Calculated properties

r2SCAN+rVV10 on rev-vdW-DF2 geometries predicts that an ordered monolayer of the alcohol C4H10O (R-OH → RO* + H*, R = butyl, H* on a surface anion) on pristine anatase TiO2(101) (coverage 3.45 molecules nm⁻², 2 per surface cell) (remark: not checked against measurements; protons moved, so the layer isn't quite the equation's product) has an energy change per molecule on reaction of the gas with the uncoated surface (negative if energy is released) of -1.34 eV. PBEsol ΔSCF on r2SCAN+rVV10 geometries predicts that a surface Al atom (bonded to 5 O; 1.4 Å below the adsorbate-free surface's top heavy atom) beside intact adsorbed MoF6 on hydroxylated α-Al2O3 (0001) facet with bridge-bonded OH at a surface concentration of 15.3/nm² (coverage = 0.73/nm2) (remark: its lab check passed, but had no case like this; a bond of the surface opens) has an Al 2p3/2 CLS relative to the substrate component of 0.47 eV. RPBE ΔSCF on r2SCAN+rVV10 geometries predicts that a C atom (in C2H6Al; bonded to 3 H and Al, and to Rh of the surface) of reacted AlHMe2 (split into C2H6Al (on Rh) and H (on Rh)) on bare Rh(111) (coverage 1.01 per nm²) (remark: not checked against measurements; other products may be lower) has a core-level C 1s binding-energy shift (relative to C bonded to 3 H and Al in gaseous AlHMe2, after adding the adsorbate-free surface's work function) of -1.17 eV. optB88-vdW//r2SCAN+rVV10 predicts that the reaction MoCl4* + H2 → MoHCl3* + HCl on amorphous Si3N4 with 4.3 NH2 and 4.3 NH per nm², carrying the product of N-H* + MoCl5 → N-MoCl4* + HCl (1.16 nm² cell) (remark: not checked against measurements; its edge-sharing tetrahedra may be unusually reactive; one patch of a glass that a learned potential made; the precursor's own reaction is doubtful; the slab has a lower form) has an activation barrier from the adsorbed state of 0.97 eV, a transition-state energy referenced to the reactants at infinite separation of 0.86 eV, a reaction energy from the separated reactants to the separated products of 1.07 eV and an E(separated products) − E(separated reactants), with the surface annealed of 0.82 eV. ωB97M-V//ωB97X-D3(BJ) gives gaseous SnMeI2 (name: diiodo(methyl)tin) a ΔE for cation relaxation from the neutral equilibrium structure of -0.82 eV and a change in anion energy upon geometry optimization from the neutral structure of -0.76 eV. r2SCAN+rVV10 predicts that MoO2Cl2 adsorbed on a full inhibitor layer of butanethiol (bound by BuSH → C4H9S* + ½ H2; 5.4 per nm²) on clean Pt(111) surface (slab cell with a surface area of 1.67 nm²) has a minimum Mo(molecule)–H(inhibitor) distance of 3.10 Å, a h(Mo) of the precursor above the uppermost heavy atom of the unperturbed layer of 1.7 Å and a Q_Bader(adsorbate) of -0.30 e. LAK on r2SCAN geometries predicts that an In atom (with a share of the trapped electrons; neighbours O at 2.06, 2.13 and 2.32 Å; nearest metal In at 2.83 Å; 2.84 Å from the defect) at interstitial H (charge -1; as a hydroxyl; nearest metals Ga at 2.4 Å, Zn at 2.4 Å, Ga at 2.6 Å, In at 2.8 Å and Zn at 2.9 Å) in amorphous InGaZnO_x (In/Ga/Zn molar ratio 2/2/1) (remark: such values missed their lab check, which had only other elements; a learned potential made the glass; it may ionize in a larger cell; metals trap two of the electrons, and in HSE06 such forms are almost never as stable as charge +1) has a ¹¹⁵In quadrupolar coupling constant C_Q of -362 MHz and a quadrupolar asymmetry parameter ηQ of 0.79. DFT (r2SCAN) gives a Zn atom (bonded to 4 O; 3.86 Å from the defect) at an O vacancy holding one H (charge -1; as H on metal; the missing O was bonded to 1 In, 1 Ga and 1 Zn; nearest metals In at 1.5 Å, Ga at 1.7 Å, Zn at 1.9 Å, Zn at 3.4 Å and Zn at 3.4 Å) in a-InGaZnO4 (low density, 5.24 g/cc) (remark: not checked against measurements; a learned potential made the glass; metals trap two of the electrons, and in HSE06 such forms are almost never as stable as charge +1; without the cell's charged background, about 0.2 eV higher per unit of positive charge; with the core hole its sign may differ) an initial-state Zn 1s core-level binding energy shift relative to the Zn average in the defect-free film of 0.26 eV and a Zn 1s BE shift (initial state only, same atom, defective minus pristine) of 0.04 eV. DD-PBE0 on HSE06 geometries gives C on Si's site next to S on Si's site in diamond cubic Si [Fd-3m] (charge +1, spin 1/2, about C3v symmetry, nucleus: Si with 4 Si at 2.35 to 2.36 Å, 4.01 Å from the atom with the most spin, mean of 3 alike) (remark: sensitive to the k-mesh; the isotropic part lacks core polarization) an isotropic HFCC of ²⁹Si of 3.81 MHz and an axial component b of the ²⁹Si hyperfine tensor (A∥ = a + 2b) of -0.63 MHz. HSE06 on r2SCAN+rVV10 geometries predicts that germanium-doped ZrO2 in the polar Pca2_1 phase, Ge on 6.25% of cation sites (Zr30Ge2O64 SQS (one configuration), (001) film strained biaxially by -2%, collective polarization reversal, anions crossing the cation planes, Pbcm-mediated) (remark: not checked against measurements) has an energy barrier to polarisation reversal, ΔEb of 155.8 meV per formula unit. RPBE//r2SCAN+rVV10 predicts that the reaction Zn* + 2 F* + HCOOH(g) → Zn vacancy + ZnF(HCOO)(g) + HF(g) at a top Zn atom (originally bonded to 5 F) on ZnF2(110) surface (A = 1.65 nm² per surface cell) (remark: r2SCAN+rVV10 missed its lab check on which materials etch) has an energy change of the overall reaction per etched atom of 1.81 eV. DFT (r2SCAN) gives a-Ga2O3 with interstitial O (site relaxing to a peroxide at q = 0, d(O–Ga) = 1.97, 2.01 Å on the first O and 1.88, 2.12 Å on the second, EF = E_CBM, μ_O = ½E(O2)) (remark: a learned potential made the glass; not checked against measurements, and a related check on crystals missed; one site in one model) a charged-state formation energy (q = 0) of 0.86 eV and a charged-state formation energy (q = -2) of -2.29 eV. hybrid DFT (HSE06) gives an H-occupied O vacancy in amorphous Ga-Zn oxide with Ga:Zn = 1:5 (6-site average, local environment 1 Ga + 3 Zn) (remark: a learned potential made the glass; not checked against measurements; the RPA puts such levels lower in energy; some of its traps are shallow in r2SCAN, and may ionise in a larger cell) a (+/-) transition level below the conduction band of -0.56 eV and an energy of the conduction band minimum relative to the (+1/-1) transition level, after any downhill hop at each charge of -0.61 eV. harmonic transition-state theory on optB88-vdW//rev-vdW-DF2 gives the reaction Ni(dmap)* + H* → Ni* + Hdmap* on Si-terminated NiSi2(111) (Hdmap: 1-dimethylamino-2-propanol, dmap: 1-dimethylamino-2-propoxide) (remark: the same calculation in rev-vdW-DF2 missed its lab check on barriers; the saddle is only one stage's, and another may be higher; DFT didn't follow the whole path) a 200 °C forward rate constant per site at unit coverages, log10(k/s⁻¹) of -7.5, a 300 °C forward rate constant per site at unit coverages, log10(k/s⁻¹) of -3.5, a 400 °C forward rate constant per site at unit coverages, log10(k/s⁻¹) of -0.8 and a log₁₀(k_−1/s⁻¹), reverse step, per site with θ = 1 for each reacting adsorbate, T = 300 °C of 8.2. rev-vdW-DF2 gives surface-bound Ir(CH2CHCH) on IrSi (011) in the b < a < c axis setting, Si-terminated (remark: this method missed its lab check) an E_f [reference phases: Ir(s), CH4(g), H2(g)] of 3.23 eV. harmonic transition-state theory on rev-vdW-DF2 predicts that the reaction NH3* + Cl* → NH2* + HCl* on Mo(321) (remark: this method missed its lab check on barriers; the barrier may be too low, as DFT didn't follow the whole path) has a 200 °C forward rate constant per site at unit coverages, log10(k/s⁻¹) of -9.7, a 300 °C forward rate constant per site at unit coverages, log10(k/s⁻¹) of -5.8, a 400 °C forward rate constant per site at unit coverages, log10(k/s⁻¹) of -3.0 and a log₁₀(k_−1/s⁻¹), reverse step, per site with θ = 1 for each reacting adsorbate, T = 300 °C of 6.2. ωB97M-V//ωB97X-D3(BJ) gives the reaction TaBr5(g) + SiH3N(CH3)2(g) → Ta(N(CH3)2)Br4(g) + SiH3Br(g) (ligand exchange) (remark: not checked against measurements) an enthalpy of reaction at 298 K of -43.0 kJ mol⁻¹, a ΔGr at 1 bar and 100 °C of -43.5 kJ mol⁻¹, a ΔGr at 1 bar and 200 °C of -43.5 kJ mol⁻¹, a ΔGr at 1 bar and 300 °C of -43.5 kJ mol⁻¹ and a ΔGr at 1 bar and 400 °C of -43.5 kJ mol⁻¹. hybrid DFT (HSE06) predicts that an interstitial H atom near the interface of an Al2O3 layer on Si(001) (0.2 Å into the Si from interface 2, the lower (001) face of Si against Al2O3, bonded to 1 O at charge +1, bonded to 1 Si at charge -1, Fermi level at the VBM of Si, against H2 molecules) (remark: one site in one model; not converged with the cell's size; its depth differs with its charge; not checked against measurements) has a ΔHf (q = +1) of 0.06 eV. transition-state theory on optB88-vdW//r2SCAN+rVV10 predicts that HfCl4 adsorbed on a full inhibitor layer of benzotriazole (bound by benzotriazole + OH* → C6H4N3* + H2O; 2.1 per nm²), less one molecule per cell, on a-SiO2 slab with 4.1 surface OH per nm² (slab cell with a surface area of 1.45 nm²) (remark: not checked against measurements; one patch of a glass that a learned potential made; the reference layer relaxed to a lower form; the slab has a lower form; with estimated vibrations) has an Arrhenius parameter Ea of molecular desorption at 250 °C of 1.37 eV, a log10 of the first-order rate constant for molecular desorption in s⁻¹ at 150 °C of 0.8, a log10 of the first-order rate constant for molecular desorption in s⁻¹ at 250 °C of 3.9 and a log10 of the first-order rate constant for molecular desorption in s⁻¹ at 350 °C of 6.0. ωB97M-V//PBE0-D3(BJ) gives the gas-phase reaction Al(CH3)I2 → AlI + CH3I (remark: not checked against measurements) a reaction enthalpy at 298 K of 251.8 kJ mol⁻¹. DFT (LDA) gives HfO2 in space group Pca2₁ (No. 29) (film constrained in plane to the (111) net of the polar phase, biaxially strained by -2%, in its own energetically favored orientation) (remark: not checked against measurements) a smallest pseudocubic lattice constant of 4.941 Å, an intermediate pseudo-cubic cell parameter of 4.965 Å and a largest of the three pseudocubic cell lengths of 5.136 Å. DFT (r2SCAN) predicts that indium-doped germanium (Fd-3m) with a substitutional dopant concentration of 3.4×10²⁰ cm⁻³ (0.781 at.%) (regularly spaced neutral dopants, constrained to the pristine r2SCAN cell, no SO coupling, CBM assigned to the L point) (remark: not checked against measurements) has a Γ-valley energy relative to the conduction band minimum in the undoped host of -0.062 eV, a dopant-induced change in the offset of the zone-center conduction valley from the band edge of 0.003 eV, an energy above the CBM of the electron valley 0.81 of the way from the zone center to X, without doping of 0.346 eV and a doping-induced shift of the conduction band valley at 0.81 of the way from Γ to X relative to the band edge of -0.003 eV. harmonic transition-state theory on r2SCAN+rVV10//rev-vdW-DF2 gives the reaction TiN* → Ti* + N* on N/Ti-terminated TiN(100) (remark: the same calculation in rev-vdW-DF2 missed its lab check on barriers) a log10(kf/s⁻¹) at 200 °C of -21.4, a log10(kf/s⁻¹) at 300 °C of -15.5, a log10(kf/s⁻¹) at 400 °C of -11.3 and a log₁₀(k_−1/s⁻¹), reverse step, per site with θ = 1 for each reacting adsorbate, T = 300 °C of 12.8. optB88-vdW//rev-vdW-DF2 gives the decomposition of adsorbed SiHN(C(CH3)(NCH3))(CH3) to adsorbed N,N'-dimethylacetamidinate and adsorbed SiH over the Co/Si-terminated (100) surface of CoSi (Me-amd: N,N'-dimethylacetamidinate) (remark: the same calculation in rev-vdW-DF2 missed its lab check) a forward activation barrier from the adsorbed reactant of 0.07 eV.